formula, symmetry, system, theory, result
Ta3W2In, "P4/nmm, #129", -, DFT (r2SCAN), D_calc 15.35 g/cm³; formation energy with respect to competing phases 40 meV/atom; E_coh 7.07 eV/atom; D(EF) 0.76 per eV per atom
ZrRuTe, F-43m, (110) surface, RPBE, RPBE adsorption energy of H -0.44 eV
Pa3GeSe2(130) surface, "Immm, #71", -, r2SCAN+D4, surface energy γ 1.14 J m⁻²
Rb2GeCl4(210) surface, "Pnma, #62", -, r2SCAN+rVV10, surface energy γ 0.25 J m⁻²
dibarium trisilicate (Ba2Si3O8), "P21/c, #14", -, DFT (r2SCAN), theoretical band-gap energy 4.95 eV
Ag8Ru8O27, "P-4m2, #115", -, DFT (r2SCAN), enthalpy of formation -0.73 eV/atom
Ti2Os(01-11) surface, "P-3m1, #164", -, DFT (r2SCAN), surface energy γ 2.41 J m⁻²
Ti6Ni17Ge4Si3, "I4mm, #107", neutral nickel vacancy (VNi), DFT (PBEsol), vacancy-induced change in total magnetic moment 0.00 μ_B